Relaxed structures from a DFT study of Sc on Pd's site at the 1/2⟨110⟩ edge dislocation in Pd (Fm-3m)

They can include metastable forms and reference structures, such as a clean host or a free molecule. Learned potentials proposed many of the starting structures, and made any amorphous part.

The defect in the dipole's cell (Pd743Sc), relaxed in PBEsol with the first 502 atoms held:
744
Lattice="42.7653 0 0 0.0709 26.8455 2.3746 0 0 9.4982" pbc="T T T"
Pd 19.952 1.072 0.744
Pd 17.099 1.223 0.717
Pd 2.759 1.301 0.702
Pd 5.615 1.403 0.681
Pd 8.49 1.445 0.675
Pd 11.375 1.429 0.677
Pd 14.242 1.353 0.69
Pd 17.703 7.836 0.699
Pd 22.799 0.926 0.769
Pd 15.075 7.994 0.783
Pd 4.701 8.055 0.832
Pd 12.482 8.064 0.921
Pd 9.889 8.043 1.013
Pd 7.291 8.064 0.969
Pd 15.761 3.484 1.424
Pd 4.111 3.552 1.403
Pd 7.01 3.616 1.367
Pd 9.948 3.619 1.358
Pd 12.875 3.589 1.381
Pd 21.464 3.19 1.493
Pd 18.623 3.336 1.463
Pd 21.853 9.876 1.502
Pd 19.187 10.027 1.525
Pd 24.655 16.544 1.531
Pd 27.312 16.476 1.466
Pd 16.535 10.191 1.566
Pd 3.267 10.27 1.586
Pd 5.924 10.349 1.65
Pd 13.882 10.313 1.624
Pd 22.004 16.691 1.582
Pd 40.577 16.795 1.613
Pd 0.483 16.94 1.633
Pd 19.348 16.853 1.617
Pd 16.674 16.993 1.633
Pd 3.171 17.056 1.639
Pd 5.872 17.128 1.643
Pd 11.281 17.143 1.644
Pd 13.982 17.092 1.639
Pd 8.577 17.154 1.645
Pd 11.226 10.348 1.686
Pd 8.577 10.352 1.699
Pd 8.475 5.786 1.98
Pd 11.438 5.781 2
Pd 14.426 5.729 2.107
Pd 5.493 5.775 2.059
Pd 28.671 18.769 2.139
Pd 31.27 18.771 2.126
Pd 20.17 5.457 2.229
Pd 17.334 5.599 2.187
Pd 2.546 5.68 2.16
Pd 33.861 18.747 2.239
Pd 22.97 5.331 2.259
Pd 23.247 12.076 2.317
Pd 20.579 12.222 2.337
Pd 26.081 18.765 2.265
Pd 4.317 26.004 2.342
Pd 12.827 26.043 2.337
Pd 7.152 26.075 2.332
Pd 9.99 26.089 2.332
Pd 17.918 12.384 2.362
Pd 1.894 12.47 2.375
Pd 15.253 12.525 2.39
Pd 4.564 12.58 2.404
Pd 7.238 12.622 2.434
Pd 9.909 12.623 2.443
Pd 12.581 12.602 2.422
Pd 36.459 18.837 2.372
Pd 23.479 18.884 2.389
Pd 20.831 19.043 2.447
Pd 39.099 18.989 2.442
Pd 4.473 19.346 2.444
Pd 15.414 19.299 2.449
Pd 7.209 19.397 2.438
Pd 9.945 19.406 2.438
Pd 12.681 19.374 2.441
Pd 27.077 25.413 2.45
Pd 24.215 25.512 2.43
Pd 21.361 25.654 2.402
Pd 41.402 25.748 2.385
Pd 18.509 25.806 2.376
Pd 1.48 25.888 2.362
Pd 15.665 25.943 2.352
Pd 41.786 19.131 2.461
Pd 18.136 19.185 2.457
Pd 1.74 19.254 2.455
Pd 9.933 1.444 3.05
Pd 21.734 7.62 3.048
Pd 21.376 0.997 3.132
Pd 18.526 1.148 3.105
Pd 1.333 1.235 3.09
Pd 15.671 1.293 3.078
Pd 4.186 1.359 3.065
Pd 7.05 1.432 3.051
Pd 12.811 1.399 3.056
Pd 19.036 7.759 3.056
Pd 16.382 7.917 3.107
Pd 3.401 8 3.143
Pd 24.613 14.282 3.111
Pd 21.947 14.417 3.14
Pd 24.219 0.863 3.154
Pd 13.777 8.047 3.224
Pd 19.286 14.579 3.166
Pd 0.533 14.671 3.181
Pd 16.62 14.729 3.186
Pd 3.207 14.797 3.197
Pd 13.942 14.833 3.203
Pd 5.89 14.87 3.212
Pd 8.575 14.893 3.223
Pd 11.259 14.882 3.219
Pd 3.027 21.535 3.233
Pd 16.91 21.475 3.249
Pd 5.805 21.612 3.218
Pd 8.577 21.646 3.212
Pd 11.348 21.633 3.215
Pd 14.124 21.575 3.226
Pd 5.997 8.076 3.279
Pd 22.554 21.204 3.323
Pd 37.345 21.156 3.336
Pd 19.713 21.346 3.279
Pd 40.196 21.293 3.289
Pd 0.238 21.423 3.258
Pd 8.589 8.047 3.383
Pd 11.187 8.053 3.356
Pd 25.473 21.079 3.41
Pd 34.409 21.052 3.43
Pd 28.462 21.038 3.511
Pd 31.424 21.034 3.52
Pd 8.476 3.621 3.733
Pd 11.417 3.611 3.74
Pd 17.194 3.412 3.819
Pd 2.674 3.493 3.799
Pd 14.322 3.546 3.776
Pd 5.555 3.595 3.758
Pd 22.878 3.124 3.88
Pd 20.046 3.261 3.853
Pd 23.193 9.812 3.871
Pd 20.518 9.949 3.886
Pd 17.86 10.109 3.918
Pd 1.941 10.2 3.935
Pd 25.983 16.498 3.874
Pd 23.329 16.611 3.933
Pd 4.595 10.321 3.991
Pd 12.553 10.34 4.032
Pd 15.209 10.262 3.968
Pd 20.678 16.774 3.976
Pd 18.014 16.927 4.001
Pd 41.91 16.87 4
Pd 1.825 17.003 4.012
Pd 15.33 17.049 4.011
Pd 4.52 17.098 4.015
Pd 7.224 17.146 4.019
Pd 12.632 17.124 4.016
Pd 9.929 17.153 4.02
Pd 21.264 23.466 4.046
Pd 18.42 23.614 4.015
Pd 41.49 23.557 4.024
Pd 1.553 23.69 3.998
Pd 15.594 23.741 3.99
Pd 4.367 23.796 3.978
Pd 12.782 23.831 3.973
Pd 7.174 23.86 3.968
Pd 9.977 23.872 3.967
Pd 9.901 10.349 4.076
Pd 7.252 10.355 4.055
Pd 27.017 23.224 4.127
Pd 29.948 23.201 4.147
Pd 32.884 23.208 4.133
Pd 24.128 23.321 4.086
Pd 35.778 23.281 4.095
Pd 38.644 23.414 4.054
Pd 6.989 5.788 4.382
Pd 9.954 5.783 4.352
Pd 12.933 5.767 4.423
Pd 4.006 5.738 4.491
Pd 15.892 5.67 4.529
Pd 29.97 18.778 4.488
Pd 32.567 18.753 4.546
Pd 21.572 5.391 4.62
Pd 18.758 5.527 4.585
Pd 27.376 18.756 4.569
Pd 21.912 12.145 4.7
Pd 19.249 12.303 4.723
Pd 24.784 18.811 4.709
Pd 35.158 18.776 4.685
Pd 42.824 25.82 4.747
Pd 17.086 25.878 4.738
Pd 2.899 25.951 4.726
Pd 5.735 26.046 4.71
Pd 14.246 25.999 4.718
Pd 8.571 26.089 4.706
Pd 11.409 26.073 4.708
Pd 3.228 12.533 4.763
Pd 16.587 12.46 4.75
Pd 5.901 12.609 4.794
Pd 8.574 12.625 4.817
Pd 11.244 12.617 4.81
Pd 13.917 12.572 4.78
Pd 37.772 18.913 4.79
Pd 22.162 18.965 4.8
Pd 19.489 19.117 4.83
Pd 40.437 19.062 4.831
Pd 0.378 19.195 4.834
Pd 16.778 19.246 4.829
Pd 3.105 19.305 4.824
Pd 14.048 19.342 4.819
Pd 5.841 19.377 4.815
Pd 8.577 19.406 4.812
Pd 11.313 19.395 4.813
Pd 25.645 25.455 4.817
Pd 22.787 25.58 4.791
Pd 19.934 25.73 4.764
Pd 5.615 1.403 5.43
Pd 8.49 1.445 5.424
Pd 11.375 1.429 5.426
Pd 14.242 1.353 5.44
Pd 20.381 7.686 5.423
Pd 17.703 7.836 5.448
Pd 22.799 0.926 5.518
Pd 19.952 1.072 5.493
Pd 17.099 1.223 5.466
Pd 2.759 1.301 5.452
Pd 15.075 7.994 5.532
Pd 23.279 14.343 5.501
Pd 20.617 14.498 5.528
Pd 4.701 8.055 5.581
Pd 1.869 14.739 5.564
Pd 17.954 14.658 5.551
Pd 4.548 14.841 5.579
Pd 15.282 14.788 5.569
Pd 7.233 14.886 5.593
Pd 9.917 14.891 5.597
Pd 12.601 14.864 5.586
Pd 18.308 21.413 5.638
Pd 41.603 21.359 5.647
Pd 1.634 21.482 5.619
Pd 15.515 21.529 5.611
Pd 4.417 21.579 5.599
Pd 7.191 21.635 5.588
Pd 9.963 21.645 5.587
Pd 12.735 21.609 5.594
Pd 7.291 8.064 5.718
Pd 12.482 8.064 5.67
Pd 24 21.135 5.733
Pd 35.89 21.095 5.75
Pd 38.778 21.224 5.683
Pd 21.126 21.276 5.673
Pd 9.889 8.043 5.763
Pd 26.969 21.048 5.843
Pd 29.944 21.037 5.902
Pd 32.912 21.034 5.86
Pd 7.01 3.616 6.116
Pd 9.948 3.619 6.107
Pd 12.875 3.589 6.13
Pd 21.464 3.19 6.242
Pd 18.623 3.336 6.212
Pd 15.761 3.484 6.173
Pd 4.111 3.552 6.153
Pd 27.312 16.476 6.215
Pd 21.853 9.876 6.251
Pd 19.187 10.027 6.274
Pd 16.535 10.191 6.316
Pd 3.267 10.27 6.336
Pd 24.655 16.544 6.28
Pd 22.004 16.691 6.331
Pd 5.771 23.834 6.346
Pd 8.575 23.873 6.341
Pd 11.379 23.858 6.343
Pd 5.924 10.349 6.399
Pd 11.226 10.348 6.435
Pd 13.882 10.313 6.373
Pd 8.577 10.352 6.448
Pd 40.577 16.795 6.362
Pd 0.483 16.94 6.382
Pd 19.348 16.853 6.366
Pd 16.674 16.993 6.382
Pd 3.171 17.056 6.388
Pd 5.872 17.128 6.392
Pd 11.281 17.143 6.393
Pd 13.982 17.092 6.388
Pd 8.577 17.154 6.395
Pd 37.213 23.344 6.448
Pd 22.693 23.391 6.439
Pd 19.839 23.541 6.404
Pd 40.069 23.486 6.413
Pd 0.141 23.626 6.385
Pd 2.961 23.748 6.362
Pd 17.005 23.681 6.376
Pd 14.187 23.792 6.355
Pd 28.478 23.206 6.516
Pd 31.42 23.2 6.519
Pd 34.336 23.234 6.49
Pd 25.568 23.262 6.482
Pd 8.475 5.786 6.729
Pd 11.438 5.781 6.749
Pd 5.493 5.775 6.808
Pd 17.334 5.599 6.937
Pd 2.546 5.68 6.909
Pd 14.426 5.729 6.856
Pd 28.671 18.769 6.888
Pd 31.27 18.771 6.875
Pd 22.97 5.331 7.008
Pd 20.17 5.457 6.978
Pd 33.861 18.747 6.988
Pd 26.081 18.765 7.015
Pd 23.247 12.076 7.066
Pd 20.579 12.222 7.086
Pd 17.918 12.384 7.111
Pd 1.894 12.47 7.124
Pd 15.253 12.525 7.139
Pd 36.459 18.837 7.121
Pd 23.479 18.884 7.138
Pd 41.402 25.748 7.134
Pd 18.509 25.806 7.125
Pd 1.48 25.888 7.111
Pd 15.665 25.943 7.102
Pd 4.317 26.004 7.091
Pd 12.827 26.043 7.086
Pd 7.152 26.075 7.082
Pd 9.99 26.089 7.081
Pd 4.564 12.58 7.153
Pd 7.238 12.622 7.183
Pd 9.909 12.623 7.192
Pd 12.581 12.602 7.171
Pd 20.831 19.043 7.196
Pd 39.099 18.989 7.191
Pd 41.786 19.131 7.21
Pd 18.136 19.185 7.206
Pd 1.74 19.254 7.204
Pd 4.473 19.346 7.193
Pd 15.414 19.299 7.198
Pd 7.209 19.397 7.187
Pd 9.945 19.406 7.187
Pd 12.681 19.374 7.19
Pd 27.077 25.413 7.199
Pd 24.215 25.512 7.179
Pd 21.361 25.654 7.152
Pd 1.333 1.235 7.839
Pd 15.671 1.293 7.827
Pd 4.186 1.359 7.814
Pd 7.05 1.432 7.799
Pd 9.933 1.444 7.799
Pd 12.811 1.399 7.805
Pd 21.734 7.62 7.797
Pd 19.036 7.759 7.804
Pd 24.219 0.863 7.903
Pd 21.376 0.997 7.88
Pd 18.526 1.148 7.854
Pd 16.382 7.917 7.856
Pd 3.401 8 7.892
Pd 24.613 14.282 7.861
Pd 21.947 14.417 7.889
Pd 19.286 14.579 7.915
Pd 0.533 14.671 7.93
Pd 16.62 14.729 7.935
Pd 3.207 14.797 7.946
Pd 13.777 8.047 7.973
Pd 5.997 8.076 8.028
Pd 13.942 14.833 7.953
Pd 5.89 14.87 7.961
Pd 8.575 14.893 7.972
Pd 11.259 14.883 7.968
Pd 19.713 21.346 8.029
Pd 40.196 21.293 8.038
Pd 0.238 21.423 8.007
Pd 3.027 21.535 7.982
Pd 16.91 21.475 7.998
Pd 5.805 21.612 7.967
Pd 8.577 21.646 7.961
Pd 11.348 21.633 7.964
Pd 14.124 21.575 7.975
Pd 8.589 8.047 8.132
Pd 11.187 8.053 8.105
Pd 22.554 21.204 8.073
Pd 37.345 21.156 8.085
Pd 25.473 21.079 8.159
Pd 34.409 21.052 8.179
Pd 28.462 21.038 8.261
Pd 31.423 21.034 8.269
Pd 2.674 3.493 8.548
Pd 14.322 3.546 8.525
Pd 5.555 3.595 8.507
Pd 8.476 3.621 8.482
Pd 11.417 3.611 8.489
Pd 22.878 3.124 8.629
Pd 20.046 3.261 8.602
Pd 17.194 3.412 8.568
Pd 23.193 9.812 8.62
Pd 20.518 9.949 8.635
Pd 25.983 16.498 8.622
Pd 17.86 10.109 8.667
Pd 1.941 10.2 8.684
Pd 4.595 10.321 8.74
Pd 15.209 10.262 8.717
Pd 23.329 16.611 8.682
Pd 20.678 16.774 8.725
Pd 18.014 16.927 8.75
Pd 41.91 16.87 8.749
Pd 1.553 23.69 8.748
Pd 15.594 23.741 8.739
Pd 4.367 23.796 8.727
Pd 12.782 23.831 8.722
Pd 7.174 23.86 8.717
Pd 9.977 23.872 8.716
Pd 9.901 10.349 8.825
Pd 12.553 10.34 8.781
Pd 7.252 10.355 8.804
Pd 1.825 17.003 8.761
Pd 15.33 17.049 8.76
Pd 4.52 17.098 8.764
Pd 7.224 17.146 8.768
Pd 12.632 17.124 8.765
Pd 9.929 17.153 8.769
Pd 24.128 23.321 8.835
Pd 35.778 23.281 8.844
Pd 38.644 23.414 8.804
Pd 21.264 23.466 8.795
Pd 18.42 23.614 8.764
Pd 41.49 23.557 8.773
Pd 27.017 23.224 8.877
Pd 29.948 23.201 8.896
Pd 32.884 23.208 8.882
Pd 6.989 5.788 9.131
Pd 9.954 5.783 9.101
Pd 4.006 5.738 9.24
Pd 12.933 5.767 9.172
Pd 29.97 18.778 9.237
Pd 18.758 5.527 9.334
Pd 15.892 5.67 9.278
Pd 27.376 18.756 9.318
Pd 32.567 18.753 9.295
Pd 21.572 5.391 9.368
Pd 21.912 12.145 9.449
Pd 35.158 18.776 9.434
Pd 19.249 12.303 9.472
Pd 3.228 12.533 9.512
Pd 16.587 12.46 9.499
Pd 5.901 12.609 9.543
Pd 13.917 12.572 9.529
Pd 24.784 18.811 9.458
Pd 37.772 18.913 9.539
Pd 22.162 18.965 9.549
Pd 22.787 25.58 9.54
Pd 19.934 25.73 9.513
Pd 42.824 25.82 9.496
Pd 17.086 25.878 9.487
Pd 2.899 25.951 9.474
Pd 5.735 26.046 9.459
Pd 14.246 25.999 9.467
Pd 8.571 26.089 9.455
Pd 11.409 26.073 9.457
Pd 8.574 12.625 9.566
Pd 11.244 12.617 9.559
Pd 19.489 19.117 9.579
Pd 40.437 19.062 9.58
Pd 0.378 19.195 9.583
Pd 16.778 19.246 9.578
Pd 3.105 19.305 9.573
Pd 14.048 19.342 9.568
Pd 5.841 19.377 9.564
Pd 8.577 19.406 9.561
Pd 11.313 19.395 9.562
Pd 25.645 25.455 9.565
Pd 20.381 7.686 10.172
Pd 23.279 14.343 10.25
Pd 20.617 14.498 10.277
Pd 1.869 14.739 10.313
Pd 17.954 14.658 10.3
Pd 4.548 14.841 10.328
Pd 15.282 14.788 10.318
Pd 7.233 14.886 10.342
Pd 9.917 14.891 10.346
Pd 12.601 14.864 10.335
Pd 4.417 21.579 10.348
Pd 7.191 21.635 10.337
Pd 9.963 21.645 10.336
Pd 12.735 21.609 10.343
Pd 38.778 21.224 10.432
Pd 21.126 21.276 10.422
Pd 18.308 21.413 10.386
Pd 41.603 21.359 10.396
Pd 1.634 21.482 10.368
Pd 15.515 21.529 10.36
Pd 24 21.135 10.482
Pd 35.89 21.095 10.499
Pd 26.969 21.048 10.592
Pd 32.912 21.034 10.609
Pd 29.944 21.037 10.651
Pd 0.141 23.626 11.134
Pd 2.961 23.748 11.111
Pd 17.005 23.681 11.125
Pd 5.771 23.834 11.095
Pd 14.187 23.792 11.104
Pd 8.575 23.873 11.09
Pd 11.379 23.858 11.092
Pd 34.336 23.234 11.239
Pd 25.568 23.262 11.231
Pd 37.213 23.344 11.197
Pd 22.693 23.391 11.188
Pd 19.839 23.541 11.153
Pd 40.069 23.486 11.162
Pd 28.478 23.206 11.265
Pd 31.42 23.2 11.267
Pd 42.674 1.164 0.728
Pd 28.554 7.422 0.689
Pd 31.277 7.416 0.689
Pd 25.823 7.469 0.685
Pd 34.033 7.451 0.687
Pd 36.788 7.528 0.678
Pd 23.093 7.56 0.677
Pd 2.092 7.926 0.72
Pd 28.474 0.742 0.795
Pd 31.313 0.732 0.8
Pd 25.638 0.809 0.787
Pd 34.15 0.776 0.802
Pd 36.986 0.882 0.778
Pd 39.829 1.017 0.751
Pd 1.243 3.424 1.444
Pd 29.902 2.945 1.536
Pd 27.099 2.982 1.531
Pd 32.706 2.964 1.541
Pd 35.516 3.033 1.529
Pd 24.288 3.066 1.517
Pd 38.334 3.144 1.501
Pd 41.161 3.28 1.475
Pd 27.236 9.691 1.486
Pd 29.939 9.667 1.482
Pd 32.645 9.678 1.479
Pd 35.35 9.731 1.484
Pd 24.538 9.759 1.493
Pd 38.046 9.832 1.49
Pd 40.722 9.968 1.504
Pd 0.616 10.122 1.537
Pd 35.271 16.511 1.515
Pd 37.923 16.639 1.572
Pd 39.643 5.413 2.244
Pd 42.454 5.544 2.209
Pd 25.754 5.236 2.279
Pd 28.529 5.184 2.291
Pd 31.299 5.176 2.294
Pd 34.073 5.218 2.288
Pd 36.855 5.296 2.271
Pd 28.609 11.934 2.282
Pd 31.294 11.929 2.276
Pd 25.926 11.978 2.299
Pd 33.978 11.97 2.277
Pd 36.659 12.036 2.303
Pd 39.332 12.165 2.322
Pd 41.996 12.32 2.347
Pd 35.702 25.473 2.438
Pd 38.554 25.602 2.41
Pd 29.957 25.374 2.454
Pd 32.838 25.392 2.454
Pd 40.855 7.706 3.042
Pd 38.413 0.94 3.137
Pd 41.252 1.09 3.115
Pd 27.186 7.441 3.063
Pd 29.922 7.414 3.071
Pd 32.663 7.428 3.064
Pd 24.455 7.509 3.055
Pd 35.403 7.483 3.058
Pd 38.139 7.581 3.053
Pd 0.771 7.849 3.063
Pd 27.286 14.213 3.078
Pd 29.958 14.196 3.057
Pd 32.628 14.204 3.066
Pd 35.303 14.252 3.097
Pd 37.971 14.365 3.128
Pd 29.888 0.723 3.17
Pd 32.73 0.746 3.175
Pd 27.055 0.768 3.167
Pd 35.569 0.823 3.164
Pd 40.634 14.518 3.157
Pd 42.583 3.352 3.835
Pd 28.639 16.47 3.812
Pd 31.287 16.468 3.803
Pd 31.294 2.934 3.909
Pd 25.695 3.018 3.9
Pd 28.5 2.956 3.91
Pd 34.11 2.99 3.906
Pd 36.934 3.07 3.885
Pd 39.746 3.21 3.864
Pd 25.884 9.719 3.864
Pd 28.586 9.674 3.858
Pd 31.294 9.665 3.856
Pd 33.998 9.699 3.855
Pd 36.697 9.772 3.862
Pd 39.388 9.897 3.871
Pd 42.055 10.044 3.893
Pd 33.942 16.477 3.856
Pd 36.598 16.566 3.919
Pd 39.249 16.717 3.969
Pd 24.361 5.278 4.644
Pd 38.247 5.351 4.633
Pd 41.048 5.477 4.601
Pd 1.112 5.612 4.562
Pd 27.138 5.203 4.66
Pd 29.914 5.174 4.668
Pd 32.687 5.188 4.664
Pd 35.463 5.248 4.653
Pd 29.951 11.929 4.652
Pd 32.635 11.938 4.654
Pd 24.585 12.02 4.683
Pd 27.267 11.951 4.665
Pd 35.32 11.989 4.668
Pd 37.997 12.097 4.687
Pd 40.665 12.242 4.709
Pd 0.562 12.398 4.736
Pd 28.513 25.384 4.827
Pd 31.399 25.375 4.83
Pd 34.272 25.424 4.823
Pd 37.129 25.532 4.799
Pd 39.981 25.673 4.77
Pd 28.54 7.423 5.438
Pd 31.295 7.416 5.439
Pd 25.814 7.47 5.434
Sc 34.033 7.45 5.436
Pd 36.77 7.525 5.427
Pd 23.092 7.56 5.426
Pd 39.514 7.641 5.416
Pd 42.207 7.776 5.422
Pd 28.622 14.202 5.439
Pd 31.292 14.199 5.432
Pd 28.475 0.742 5.546
Pd 31.312 0.73 5.549
Pd 25.639 0.809 5.537
Pd 34.15 0.783 5.545
Pd 36.988 0.88 5.527
Pd 39.827 1.018 5.502
Pd 42.673 1.164 5.477
Pd 2.094 7.926 5.47
Pd 25.949 14.239 5.469
Pd 33.965 14.216 5.455
Pd 36.639 14.303 5.487
Pd 39.303 14.442 5.518
Pd 41.965 14.597 5.544
Pd 41.161 3.28 6.225
Pd 1.243 3.424 6.193
Pd 27.233 9.693 6.235
Pd 29.938 9.669 6.228
Pd 32.644 9.68 6.229
Pd 35.35 9.732 6.233
Pd 24.536 9.761 6.243
Pd 38.045 9.834 6.237
Pd 29.963 16.473 6.173
Pd 32.613 16.467 6.199
Pd 29.905 2.946 6.287
Pd 27.099 2.981 6.281
Pd 32.708 2.964 6.286
Pd 35.515 3.033 6.275
Pd 24.288 3.066 6.266
Pd 38.33 3.144 6.252
Pd 40.725 9.97 6.253
Pd 0.618 10.123 6.287
Pd 35.27 16.51 6.264
Pd 37.923 16.64 6.32
Pd 25.752 5.236 7.028
Pd 28.527 5.184 7.037
Pd 31.304 5.18 7.039
Pd 34.074 5.214 7.035
Pd 36.849 5.299 7.016
Pd 39.645 5.412 6.99
Pd 42.456 5.544 6.958
Pd 28.607 11.937 7.032
Pd 31.285 11.944 7.03
Pd 25.925 11.979 7.048
Pd 33.978 11.957 7.035
Pd 36.666 12.05 7.056
Pd 39.335 12.168 7.072
Pd 41.997 12.32 7.097
Pd 29.956 25.372 7.204
Pd 32.839 25.393 7.203
Pd 35.701 25.473 7.187
Pd 38.555 25.6 7.16
Pd 27.187 7.44 7.811
Pd 29.923 7.414 7.807
Pd 32.664 7.429 7.811
Pd 24.455 7.51 7.806
Pd 35.403 7.483 7.806
Pd 38.14 7.58 7.789
Pd 40.855 7.706 7.79
Pd 0.771 7.85 7.814
Pd 27.285 14.214 7.828
Pd 29.954 14.204 7.808
Pd 32.628 14.205 7.815
Pd 35.303 14.254 7.845
Pd 29.895 0.731 7.923
Pd 32.732 0.749 7.924
Pd 27.057 0.769 7.917
Pd 35.568 0.826 7.913
Pd 38.405 0.948 7.89
Pd 41.249 1.091 7.864
Pd 37.974 14.372 7.879
Pd 40.635 14.52 7.907
Pd 25.695 3.018 8.649
Pd 36.92 3.086 8.64
Pd 39.743 3.211 8.612
Pd 42.582 3.352 8.584
Pd 25.886 9.719 8.613
Pd 28.588 9.673 8.605
Pd 31.292 9.67 8.601
Pd 33.998 9.696 8.602
Pd 36.7 9.777 8.608
Pd 39.385 9.896 8.617
Pd 42.054 10.044 8.642
Pd 28.638 16.472 8.562
Pd 31.287 16.471 8.553
Pd 33.942 16.478 8.605
Pd 28.503 2.958 8.659
Pd 31.307 2.95 8.663
Pd 34.11 2.982 8.669
Pd 36.598 16.568 8.669
Pd 39.249 16.718 8.718
Pd 41.045 5.477 9.35
Pd 1.109 5.613 9.313
Pd 27.142 5.204 9.408
Pd 29.913 5.175 9.414
Pd 32.686 5.192 9.414
Pd 24.363 5.279 9.394
Pd 35.463 5.253 9.404
Pd 38.248 5.352 9.378
Pd 29.949 11.93 9.402
Pd 32.634 11.94 9.401
Pd 24.585 12.019 9.432
Pd 27.266 11.95 9.414
Pd 35.32 11.991 9.415
Pd 37.999 12.098 9.436
Pd 40.666 12.242 9.458
Pd 0.562 12.398 9.485
Pd 37.128 25.534 9.548
Pd 39.979 25.674 9.521
Pd 28.515 25.386 9.577
Pd 31.4 25.377 9.579
Pd 34.272 25.426 9.572
Pd 39.501 7.641 10.165
Pd 42.199 7.776 10.171
Pd 25.949 14.239 10.219
Pd 28.621 14.201 10.189
Pd 31.292 14.198 10.181
Pd 33.966 14.224 10.2
Pd 36.639 14.302 10.236
Pd 39.304 14.441 10.268
Pd 41.966 14.596 10.294
Pd 29.963 16.471 10.923
Pd 32.613 16.468 10.948
